the conversion of adsorbed Ru(acac)2(CO)$_2$ into adsorbed Ru(CH$_3$C(O)CHC(CH$_2$)O)(acac)(CO)$_2$ plus adsorbed H on Ru(10$\bar{1}$5) covered beforehand with 10.6 B per nm² (1.69 nm² cell, acac: acetylacetonate) was studied in RPBE//rev-vdW-DF2 (remark: the surface itself rearranges; the search may have missed a lower arrangement of the layer), where its intrinsic activation energy of the surface step, from the adsorbed reactant equals 0.67 eV. Within rev-vdW-DF2, substitutional tungsten on the molybdenum sublattice of an unsupported 2H-MoS$_2$ monolayer at 2% tensile biaxial strain (remark: not checked against measurements) is found to have a neutral formation energy from bcc W and bcc Mo of 0.16 eV. Within DFT-r2SCAN, tetragonal NbAl$_3$ intermetallic (space group I4/mmm) (D0₂₂ structure, equibiaxial tensile loading of the (001) plane, plane normal stress-free) is found to have an effective elastic constant of the slowest sound wave at a biaxial strain of 12% of 32.6 GPa. Within r2SCAN-D4//ωB97X-D3(BJ), the homogeneous gas reaction in which SnCl$_2$ and In(CH$_3$)$_3$ swap ligands to yield Sn(CH$_3$)Cl and In(CH$_3$)$_2$Cl (remark: not checked against measurements) is found to have a reaction enthalpy ΔH$_r$ (298 K) of -6.0 kJ/mol. the aqueous cleavage of the Si-H bond of Si(OSiH3)2(SiH3)-H (a cluster model of silicon's native oxide) by F⁻ with NH4⁺ (associative reaction path, 1 M etchant as a preformed complex, 3 added explicit waters) was studied in r2SCAN-D4/SMD//B3LYP-D4 (remark: this method missed its lab check), where its largest free energy barrier at 25 °C measured from the reactants or any preceding minimum equals 48.1 kJ/mol and its log₁₀(k$_{TST}$/s⁻¹) per bond (25 °C, [preassociated etchant] = 1 M) equals 4.4. C on O's site in HfO2 (space group Pca21) (on the O site with 4 Hf neighbours at a mean 2.18 Å, net spin 0 μB at charge +4 and 1 μB at charge +3, in a metastable form at charge +4) was studied in DD-r2SCAN + one-dimensional multiphonon theory with HSE06 coupling (remark: it has rearranged away from the named sites; the repulsion is overstated; depends on where the coupling is taken; such values missed their lab check badly, and real capture can be far faster), where its direct multiphonon hole capture cross-section at 300 K, charge state +3 equals 8.7e-22 cm². Within r2SCAN+rVV10, the reaction Zn-O + NH3 → Zn-NH2 + H-O of one molecule with one Zn-O bond in Zn$_2$SiO$_4$ in the amorphous state (at a typical 1.94 Å Zn–O bond (attacked Zn with CN = 4 to O, leaving O bound to 1 Si + 2 Zn, angles 106° and 113° to the bond), initial state with the molecule next to it) (remark: a learned potential made the glass; other bonds change too) is found to have a Bader atomic charge Q of the attacked zinc centre of 1.33 e, a QTAIM charge of the leaving O atom of -1.47 e, a Bader charge on the N atom of the molecule of -1.30 e and an atoms-in-molecules (AIM) net charge of the transferred hydrogen of 0.43 e. Within PBEsol on r2SCAN+rVV10 geometries, rocksalt CaO with 2 Ca replaced by Sr in a supercell of 16 formula units (one quasi-random cell, stress-free, space group Fmmm, pseudocubic axes a ≤ b ≤ c) (remark: not checked against measurements) is found to have an average Born effective charge of O along the a axis of -2.37 e, a bb component of the Born effective charge tensor averaged over O sites of -2.37 e and a mean Born effective charge Z*$_{cc}$ of O of -2.37 e. Within ωB97M-V/SMD//B3LYP-D4 with no outer waters, aqueous-phase [Ce(C$_6$H$_8$N$_3$O$_2$)(H$_2$O)$_7$]2+ (tricapped trigonal prismatic, doublet, ligand bound by 1 amine N and 1 carboxyl O, protonated at ring N; ligand, in any protonation state: L-histidinate) is found to have a highest occupied MO energy of -8.857 eV, a lowest virtual orbital energy ε$_L$ (possibly a diffuse state) of 0.280 eV, a ΔE$_{solv}$ (continuum model) of -963.6 kJ/mol and a dipole moment (origin at the center of mass) of 24.41 D. Sn adatom on free-standing monolayer InSe was studied in DFT-HSE06 (remark: such sites, shapes and spins missed their lab check), where its N_↑ − N_↓ (q = +2) equals 0.0 μB, its separation between the Sn atom and its closest neighbour, Se, for q = +2 equals 2.81 Å, its height of the Sn atom above the outermost atomic plane (q = +2) equals 1.70 Å, its Q$_B$(Sn) at q = +2 equals 1.06 e, its N_↑ − N_↓ (q = +1) equals 1 μB and its separation between the Sn atom and its closest neighbour, Se, for q = +1 equals 2.83 Å. An Al substitutional on La adjacent to an Y substitutional on La in A-type La$_2$O$_3$ (charge -1, spin 1/2, about Cs symmetry, nucleus: La with 7 O at 2.34 to 2.74 Å, 3.98 Å from the atom with the most spin, mean of 2 alike) was studied in DD-PBE0 on HSE06 geometries, where its Voronoi spin population of the atom equals 0.005 electrons. An In atom (bonded to 5 O; to 6 O without the defect; 2.80 Å from the defect) at an O vacancy holding one H (charge -1; as H on metal; the missing O was bonded to 3 In and 1 Ga; nearest metals In at 1.8 Å, Ga at 1.9 Å, In at 2.4 Å, In at 2.8 Å and In at 3.4 Å) in amorphous 10:1:1 indium-gallium-zinc oxide was studied in DFT-r2SCAN (remark: not checked against measurements; a learned potential made the glass; it may ionize in a larger cell; metals trap two of the electrons, and in HSE06 such forms are almost never as stable as charge +1; without the cell's charged background, about 0.2 eV higher per unit of positive charge; with the core hole its sign may differ), where its In 1s XPS binding energy shift (initial-state approximation) referenced to the mean of all In sites in the defect-free film equals 0.19 eV and its initial-state In 1s core-level shift (CLS) from the same atom's binding energy in the pristine structure equals 0.27 eV. substitutional F at the O site in a-InGaZnO with In:Ga:Zn = 5:1:3 (average over sites) was studied in HISS (remark: a learned potential made the glass; not checked against measurements; the sites that gave a value needn't be typical; some of the neutral vacancies are shallow in r2SCAN, and may ionise in a larger cell), where its Fermi level, counted upwards from the conduction band minimum, at which the ion takes two electrons and parts into a neutral O vacancy and a distant ion (charge +1) equals 0.63 eV. An In atom (bonded to 5 O and 1 H; to 5 O without the defect; 2.07 Å from the defect) at interstitial H (charge -1; as H on metal; nearest metals Ga at 1.7 Å, In at 2.1 Å, Zn at 3.5 Å, Ga at 3.6 Å and Ga at 3.8 Å) in amorphous 1:2:1 indium-gallium-zinc oxide was studied in DFT-r2SCAN (remark: such values missed their lab check, which had only other elements; a learned potential made the glass; usually not the lowest form at this charge; includes a lasting rearrangement of the glass), where its C_Q(¹¹⁵In) equals 394 MHz and its EFG tensor asymmetry equals 0.32. A Cl atom (bonded to Al; accepting an H bond from N; one of 3 alike) of intact adsorbed AlCl3 on β-Si$_3$N$_4$(10$\bar{1}$0) (4.5 NH$_2$/nm², 4.5 NH/nm²) (at a coverage of 0.76/nm²) was studied in r2SCAN on r2SCAN+rVV10 geometries, where its Bader atomic charge q(Cl) in the electronic ground state equals -0.82 e, its Cl Bader charge (core-hole state, incl. hole charge) equals -0.01 e, its Bader electrons gained by the adsorbate upon core-hole creation (overestimates the charge transfer) equals 0.12 and its initial-state Cl 2p3/2 CLS range over like atoms (max − min) equals 0.22 eV. Within RPBE ΔSCF on r2SCAN+rVV10 geometries, an N atom (bonded to 2 C and Sn, and to Cu of the surface; one of 2 alike) of intact adsorbed Sn(NMe2)4 on clean Cu(111) (at a coverage of 0.67/nm²) (remark: its lab check passed, but had no case like this; partly dissociated, with a bond stretched by over 18%; at best metastable, as a reacted form is lower) is found to have a N 1s binding energy (referenced to the Fermi level, calibrated to one measured line) of 397.25 eV. the 180° domain wall parallel to (21$\bar{3}$0) in CuBr (wurtzite, P6_3mc) (IDB* inversion domain boundary, kinks every 2½ unit cells, wall step by motion of these kinks) was studied in DFT-r2SCAN (remark: not checked against measurements; the functionals may have ended in unlike forms of the wall), where its wall energy equals 11.6 mJ/m². Within r2SCAN on HSE06 geometries, Cl on C's site next to Si on C's site in 4H-SiC (space group P63mc) (4H polytype, charge +2, spin 1/2, on the hexagonal site of C and the quasi-cubic site of C, about Cs symmetry, nucleus: Si with 3 C at 1.84 Å, 1 Cl at 2.54 Å and 3 Si at 2.62 to 2.64 Å, with the most spin) is found to have a Voronoi spin population of the atom of 0.333 electrons. the gas-phase reaction Cu(hfac)(PH3) → Cu(hfac) + PH3 (hfac: hexafluoroacetylacetonato) was studied in a collision-limit estimate on PBE0-D3(BJ) (remark: not checked against measurements), where its upper bound on log10(k∞/s⁻¹) at 200 °C equals 0.3, its upper bound on log10(k∞/s⁻¹) at 300 °C equals 3.3 and its upper bound on log10(k∞/s⁻¹) at 400 °C equals 5.3. A Sc substitutional on Hf in hafnium zirconium oxide (HfZrO$_4$) (space group Pc) (polar orthorhombic phase, Hf and Zr in alternate (001) planes, charge 0, spin 1/2, about C1 symmetry, nucleus: O with 2 Zr at 2.11 to 2.22 Å, 1 Hf at 2.12 Å and 1 Sc at 2.32 Å, 2.77 Å from the atom with the most spin) was studied in PBEsol on HSE06 geometries (remark: a lower, rearranged state exists), where its ¹⁷O isotropic hyperfine coupling constant equals -1.15 MHz, its ¹⁷O anisotropic HFCC A$_{aniso}$ (A∥ = A$_{iso}$ + 2A_aniso) equals -3.73 MHz, its ¹⁷O C$_Q$ equals -1.42 MHz and its Voronoi spin population of the atom equals 0.022 electrons. Interstitial Cd in orthorhombic molybdenum nitride (MoN) (space group Pnma) was studied in RPBE on r2SCAN geometries (remark: not checked against measurements; the perfect host can distort, which makes this less sure; it pushes an atom of Mo off its site), where its solution energy of Cd relative to bulk Cd equals 10.35 eV. Within r2SCAN+rVV10, the band of the bend of SiH bonded to two Ge and Si (mixed with the twist of SiH2 bonded to C and Si; 3 modes per cell) at the reacting site after the step SiH3CH3(g) → SiH2CH3* + H* (at the two atoms of one dimer (bare Si and bare Si)) on clean Si$_{0.5}$Ge$_{0.5}$(001) with the 2×1 reconstruction (slab model with a cell area of 2.5 nm²) (remark: the product may have lower forms) is found to have a relative contribution of the named vibration to the band of 66 %. Within HSE06-D3(BJ)//r2SCAN+rVV10, the etch reaction 1/2 Ga2O3(s) + 3 HCl(g) + 2 N2H4(g) → GaCl3(N2H4)2(g) + 1.5 H2O(g) of bulk Ga2O3 (space group C2/m) (remark: only r2SCAN+rVV10 has a lab check's verdict) is found to have a ΔE$_{overall}$ per atom removed of -2.44 eV. Within LAK on r2SCAN geometries, an O atom (bonded to 2 In and 1 Ga; 1.74 Å from the defect) at interstitial H (charge -1; as a hydroxyl; nearest metals In at 2.6 Å, Ga at 2.6 Å, In at 2.7 Å, Ga at 2.8 Å and In at 2.8 Å) in amorphous In-Ga-Zn oxide (In:Ga:Zn = 2:3:1) (remark: such values missed their lab check; a learned potential made the glass; metals trap two of the electrons, and in HSE06 such forms are almost never as stable as charge +1; includes a lasting rearrangement of the glass) is found to have a C_Q(¹⁷O) of 3.32 MHz. Within DFT-PBEsol, the band of the Mo-B stretch of B bonded to two Cl and three Mo (mixed with the B-Cl stretch of Cl bonded to B and two Mo; one mode per cell) at the reacting site after the step BCl3 → BCl2* + Cl* on clean Mo(110) (slab model with a cell area of 1.1 nm²) (remark: such values missed their lab check in r2SCAN+rVV10; the product may have lower forms) is found to have a harmonic frequency of 333 1/cm. perovskite BaZrO$_3$ with 1 Ba replaced by La and 1 O by N in a supercell of 8 formula units (zero-stress geometry in C2, lowest-energy atomic arrangement found, axes chosen so that a$_{pc}$ ≤ b$_{pc}$ ≤ c$_{pc}$) was studied in PBEsol on r2SCAN+rVV10 geometries (remark: this method missed its lab check), where its a-axis high-frequency permittivity ε$_∞$ equals 5.10, its b-axis optical permittivity equals 5.10 and its ε$_∞$ (E ∥ c) equals 5.29. Within r2SCAN+rVV10, free-standing 2H-MoSe$_2$ monolayer with Ga at the Mo site (remark: not checked against measurements) is found to have a formation energy when neutral (from solid Ga and bcc Mo) of 3.90 eV. the reaction Rh(MeCp)(chd)* → Rh(chd)* + (MeCp)* on Rh(211) precovered with 7.3 CO per nm² (1.78 nm² cell, chd: 1,3-cyclohexadiene) was studied in RPBE//rev-vdW-DF2 (remark: the reactant is unbound in this method, so this means little), where its intrinsic activation energy of the surface step, from the adsorbed reactant equals 1.54 eV. Within ωB97M-V/SMD//B3LYP-D4, transition state 1 of the Si(CH$_2$SiH$_3$)(OH)$_2$-NHSiH$_3$ + H$_2$F$_3$⁻ reaction in water (Si–N scission, cluster model of SiCN) (3 further explicit waters, etchant at 1 mol/L, associative path; at this point: Si-F forms) is found to have a WBI(Si–N_leaving) of 0.52, a partial charge on the central Si from IAO population analysis of 1.76 e, a q$_{IAO}$(leaving N) of -0.97 e and a Wiberg bond order (WBO) of the forming silicon–fluorine bond of 0.17. A Si substitutional on Ga in cubic gallium aluminum phosphide (Ga$_3$AlP$_4$) (space group P$\bar{4}$3m) (ordered phase of the alloy, optimal growth conditions for incorporation, chemical potentials of 0 eV (Si) and -0.69 eV (Ga) relative to their elemental references) was studied in r2SCAN with HSE06 band edges (remark: not checked against measurements), where its E$_{form}$ at the VBM (q = +1) equals -0.97 eV, its E$_{form}$ at the VBM (q = -1) equals 3.74 eV and its defect formation energy with E$_F$ halfway between the VBM and CBM equals 0.17 eV. Within binary-encounter-Bethe (BEB) theory on G0W0 levels//ωB97X-D3(BJ), gaseous WCl5(SMe) (name: pentachloro(methanethiolato)tungsten) (remark: not checked against measurements) is found to have a total ionization cross section at an incident electron energy of 70 eV of 29.6 Å², a total ionization cross section at an incident electron energy of 100 eV of 28.1 Å², a total ionization cross section at an incident electron energy of 200 eV of 21.6 Å², a total ionization cross section at an incident electron energy of 500 eV of 12.3 Å² and a total ionization cross section at an incident electron energy of 1000 eV of 7.38 Å². A vanadium substitutional on Mo in orthorhombic molybdenum carbide (Mo$_2$C) (space group Pbcn) (chemical potentials bounded by the elemental phases or spontaneous vacancy formation, competing compounds not considered) was studied in PBEsol on r2SCAN geometries (remark: not checked against measurements), where its V impurity formation energy in the Mo-rich limit, referenced to bulk V equals -0.64 eV and its V impurity formation energy in the C-rich limit, referenced to bulk V equals -0.94 eV.